DFT results

compound; theory; remark; result
crystalline Mo₃NbC₄/ZrO₂, interfacial oxygen 2 nm⁻²; r2SCAN with HSE06 band edges; "a learned potential made the glass; doubtful"; p-SBH 3.836 eV
Fm-3m Th(110) on C2/m BiSe2(100); r2SCAN+rVV10; -; "closest atomic contact across the interface 2.81 angstrom; interfacial dipole shift -2.01 eV"